When indium gallium oxide (InGaO₃) (space group R3̄) is calculated with r2SCAN shifted to the HSE06 gap, the long-wavelength refractive index is 1.98, the electronic part of the relative permittivity (εel) is 3.92, the n(589 nm) is 2.02, the long-wavelength birefringence is 0.025, the 589 nm birefringence is 0.024 and the V-number is 30.
We ran r2SCAN+rVV10 shifted to the HSE06 gap on C₁₆H₁₄N₄O (space group P2₁) and found that its long-wavelength refractive index is 1.75, its electronic part of the relative permittivity (εel) is 3.06, its n(589 nm) is 1.79, its long-wavelength birefringence is 0.145, its 589 nm birefringence is 0.159 and its V-number is 29.
When MgSnSiO₅ (space group C2/c) is calculated with r2SCAN shifted to the HSE06 gap, the long-wavelength refractive index is 1.73, the electronic part of the relative permittivity (εel) is 3.00, the n(589 nm) is 1.75, the long-wavelength birefringence is 0.013, the 589 nm birefringence is 0.014 and the V-number is 57.
We ran r2SCAN shifted to the HSE06 gap on barium aluminum nitride (Ba₃Al₂N₄) (space group C2/c) and found that its long-wavelength refractive index is 2.41, its electronic part of the relative permittivity (εel) is 5.83, its n(589 nm) is 2.61, its long-wavelength birefringence is 0.115, its 589 nm birefringence is 0.171 and its photon energy at which the direct absorption coefficient reaches 1 μm⁻¹ is 2.50 eV.
We ran r2SCAN+rVV10 shifted to the HSE06 gap on cesium nickel phosphide (Cs₂NiP₂) (space group Cmcm) and found that its long-wavelength refractive index is 2.57, its electronic part of the relative permittivity (εel) is 6.60, its n(589 nm) is 3.13, its long-wavelength birefringence is 0.341, its 589 nm birefringence is 0.777 and its photon energy at which the direct absorption coefficient reaches 1 μm⁻¹ is 2.02 eV.
We ran r2SCAN shifted to the HSE06 gap on thallium cadmium scandium fluoride (TlCdScF₆) (space group Imma) and found that its long-wavelength refractive index is 1.55, its electronic part of the relative permittivity (εel) is 2.40, its n(589 nm) is 1.57, its long-wavelength birefringence is 0.019, its 589 nm birefringence is 0.020 and its V-number is 46.
When the Zr-Au-Al compound ZrAuAl (space group F4̄3m) is calculated with r2SCAN shifted to the HSE06 gap, the long-wavelength refractive index is 4.39, the electronic part of the relative permittivity (εel) is 19.3, the n(589 nm) is 5.45, the photon energy at which the direct absorption coefficient reaches 1 μm⁻¹ is 0.87 eV, the theoretical absorption edge offset above Eg is 0.01 eV and the photon energy at which the direct absorption coefficient reaches 10 μm⁻¹ is 1.31 eV.
When manganese dicyanamide (space group P4₂/mnm) is calculated with r2SCAN shifted to the HSE06 gap, the long-wavelength refractive index is 1.64, the electronic part of the relative permittivity (εel) is 2.70, the n(589 nm) is 1.67, the long-wavelength birefringence is 0.461, the 589 nm birefringence is 0.488 and the V-number is 37.
We ran r2SCAN+U+rVV10 shifted to the HSE06 gap on RbTi2Br6 (space group C2/m) and found that its long-wavelength refractive index is 2.22, its electronic part of the relative permittivity (εel) is 4.91, its n(589 nm) is 1.78, its long-wavelength birefringence is 0.960, its 589 nm birefringence is 0.401 and its photon energy at which the direct absorption coefficient reaches 1 μm⁻¹ is 0.83 eV.
We ran r2SCAN+rVV10 shifted to the HSE06 gap on BaBiBSe₄ (space group C2/m) and found that its long-wavelength refractive index is 2.75, its electronic part of the relative permittivity (εel) is 7.54, its n(589 nm) is 3.15, its long-wavelength birefringence is 0.508, its 589 nm birefringence is 0.926 and its photon energy at which the direct absorption coefficient reaches 1 μm⁻¹ is 2.39 eV.
When In2W3O12 (space group Pbcn) is calculated with r2SCAN shifted to the HSE06 gap, the long-wavelength refractive index is 1.74, the electronic part of the relative permittivity (εel) is 3.03, the n(589 nm) is 1.77, the long-wavelength birefringence is 0.007, the 589 nm birefringence is 0.007 and the V-number is 39.
When GeIBr (space group P3m1) is calculated with r2SCAN+rVV10 shifted to the HSE06 gap, the long-wavelength refractive index is 2.63, the electronic part of the relative permittivity (εel) is 6.91, the n(589 nm) is 2.87, the long-wavelength birefringence is 0.133, the 589 nm birefringence is 0.190 and the V-number is 8.4.
When calcium indium molybdenum oxide (CaInMo₂O₈) (space group I4̄) is calculated with r2SCAN+U shifted to the HSE06 gap, the long-wavelength refractive index is 2.33, the electronic part of the relative permittivity (εel) is 5.41, the n(589 nm) is 2.25, the long-wavelength birefringence is 0.136, the 589 nm birefringence is 0.726 and the photon energy at which the direct absorption coefficient reaches 1 μm⁻¹ is 1.81 eV.
We ran r2SCAN+rVV10 shifted to the HSE06 gap on C₁₆H₂₂O₁₀Pb₂ (space group P1̄) and found that its long-wavelength refractive index is 1.72, its electronic part of the relative permittivity (εel) is 2.97, its n(589 nm) is 1.76, its long-wavelength birefringence is 0.143, its 589 nm birefringence is 0.157 and its V-number is 30.
We ran r2SCAN shifted to the HSE06 gap on lithium cerium scandium selenide (Li₂CeSc₂Se₆) (space group C2/m) and found that its long-wavelength refractive index is 2.65, its electronic part of the relative permittivity (εel) is 7.00, its n(589 nm) is 3.10, its long-wavelength birefringence is 0.271, its 589 nm birefringence is 0.514 and its photon energy at which the direct absorption coefficient reaches 1 μm⁻¹ is 2.17 eV.
When MgGeTe₂ (space group R3̄m) is calculated with r2SCAN+rVV10 shifted to the HSE06 gap, the long-wavelength refractive index is 4.05, the electronic part of the relative permittivity (εel) is 16.4, the n(589 nm) is 5.97, the long-wavelength birefringence is 0.145, the 589 nm birefringence is 0.597 and the photon energy at which the direct absorption coefficient reaches 1 μm⁻¹ is 1.87 eV.
We ran r2SCAN+rVV10 shifted to the HSE06 gap on cesium lead bismuth chloride (CsPbBiCl₆) (space group P312) and found that its long-wavelength refractive index is 1.83, its electronic part of the relative permittivity (εel) is 3.36, its n(589 nm) is 1.89, its long-wavelength birefringence is 0.018, its 589 nm birefringence is 0.021 and its V-number is 22.
When radium cerium americium oxide (Ra₂CeAmO₆) (space group Fm3̄m) is calculated with r2SCAN shifted to the HSE06 gap, the long-wavelength refractive index is 2.11, the electronic part of the relative permittivity (εel) is 4.45, the n(589 nm) is 2.19, the photon energy at which the direct absorption coefficient reaches 1 μm⁻¹ is 3.23 eV, the theoretical absorption edge offset above Eg is 0.58 eV and the photon energy at which the direct absorption coefficient reaches 10 μm⁻¹ is 3.76 eV.
We ran r2SCAN+rVV10 shifted to the HSE06 gap on rubidium dysprosium holmium telluride (Rb₂DyHoTe₄) (space group P2/m) and found that its long-wavelength refractive index is 2.48, its electronic part of the relative permittivity (εel) is 6.14, its n(589 nm) is 2.77, its long-wavelength birefringence is 0.152, its 589 nm birefringence is 0.275 and its photon energy at which the direct absorption coefficient reaches 1 μm⁻¹ is 2.88 eV.
When aluminum tribromide (space group P2₁/c) is calculated with r2SCAN+rVV10 shifted to the HSE06 gap, the long-wavelength refractive index is 1.79, the electronic part of the relative permittivity (εel) is 3.19, the n(589 nm) is 1.82, the long-wavelength birefringence is 0.042, the 589 nm birefringence is 0.045 and the V-number is 35.
When C₁₆H₈Ag₂F₆N₂O₄ (space group C2/c) is calculated with r2SCAN+rVV10 shifted to the HSE06 gap, the long-wavelength refractive index is 1.85, the electronic part of the relative permittivity (εel) is 3.43, the n(589 nm) is 1.99, the long-wavelength birefringence is 0.298, the 589 nm birefringence is 0.457 and the photon energy at which the direct absorption coefficient reaches 1 μm⁻¹ is 2.40 eV.
When C₇H₇NO₅S (space group P1̄) is calculated with r2SCAN+rVV10 shifted to the HSE06 gap, the long-wavelength refractive index is 1.76, the electronic part of the relative permittivity (εel) is 3.09, the n(589 nm) is 1.81, the long-wavelength birefringence is 0.359, the 589 nm birefringence is 0.412 and the V-number is 19.
We ran r2SCAN+rVV10 shifted to the HSE06 gap on Rb2CeSnSe4 (space group P2/m) and found that its long-wavelength refractive index is 2.82, its electronic part of the relative permittivity (εel) is 7.93, its n(589 nm) is 2.74, its long-wavelength birefringence is 0.793, its 589 nm birefringence is 0.495 and its photon energy at which the direct absorption coefficient reaches 1 μm⁻¹ is 0.94 eV.
We ran r2SCAN+rVV10 shifted to the HSE06 gap on C4H4Cl6Ga2N2 (space group P21/c) and found that its long-wavelength refractive index is 1.70, its electronic part of the relative permittivity (εel) is 2.90, its n(589 nm) is 1.73, its long-wavelength birefringence is 0.085, its 589 nm birefringence is 0.097 and its V-number is 31.
When strontium chromium oxide (Sr₂CrO₄) (space group Pnma) is calculated with r2SCAN+U shifted to the HSE06 gap, the long-wavelength refractive index is 1.91, the electronic part of the relative permittivity (εel) is 3.63, the n(589 nm) is 1.95, the long-wavelength birefringence is 0.099, the 589 nm birefringence is 0.111 and the V-number is 24.
We ran r2SCAN shifted to the HSE06 gap on scandium americium oxide (ScAm₃O₆) (space group R3̄) and found that its long-wavelength refractive index is 2.35, its electronic part of the relative permittivity (εel) is 5.51, its n(589 nm) is 2.67, its long-wavelength birefringence is 0.116, its 589 nm birefringence is 0.177 and its photon energy at which the direct absorption coefficient reaches 1 μm⁻¹ is 2.63 eV.
When Fr2NaMnH6 (space group P-3m1) is calculated with r2SCAN shifted to the HSE06 gap, the long-wavelength refractive index is 1.73, the electronic part of the relative permittivity (εel) is 2.99, the n(589 nm) is 1.78, the long-wavelength birefringence is 0.020, the 589 nm birefringence is 0.030 and the photon energy at which the direct absorption coefficient reaches 1 μm⁻¹ is 2.56 eV.
We ran r2SCAN+rVV10 shifted to the HSE06 gap on KPHSe₃ (space group C2/m) and found that its long-wavelength refractive index is 2.36, its electronic part of the relative permittivity (εel) is 5.59, its n(589 nm) is 2.57, its long-wavelength birefringence is 0.124, its 589 nm birefringence is 0.149 and its photon energy at which the direct absorption coefficient reaches 1 μm⁻¹ is 2.41 eV.
We ran r2SCAN+U shifted to the HSE06 gap on bismuth cobalt aluminum oxide (Bi₂CoAlO₆) (space group R3) and found that its long-wavelength refractive index is 2.44, its electronic part of the relative permittivity (εel) is 5.95, its n(589 nm) is 2.55, its long-wavelength birefringence is 0.050, its 589 nm birefringence is 0.066 and its V-number is 17.
When cesium lead fluoride (CsPbF₅) (space group Imma) is calculated with r2SCAN shifted to the HSE06 gap, the long-wavelength refractive index is 1.49, the electronic part of the relative permittivity (εel) is 2.23, the n(589 nm) is 1.51, the long-wavelength birefringence is 0.046, the 589 nm birefringence is 0.050 and the V-number is 42.
We ran r2SCAN shifted to the HSE06 gap on AgGa3As2Se2 (space group P-4m2) and found that its long-wavelength refractive index is 2.99, its electronic part of the relative permittivity (εel) is 8.96, its n(589 nm) is 3.24, its long-wavelength birefringence is 0.006, its 589 nm birefringence is 0.263 and its photon energy at which the direct absorption coefficient reaches 1 μm⁻¹ is 0.99 eV.
When CaC₂O₄N₄H₆ (space group P2₁/c) is calculated with r2SCAN+rVV10 shifted to the HSE06 gap, the long-wavelength refractive index is 1.60, the electronic part of the relative permittivity (εel) is 2.57, the n(589 nm) is 1.62, the long-wavelength birefringence is 0.123, the 589 nm birefringence is 0.130 and the V-number is 59.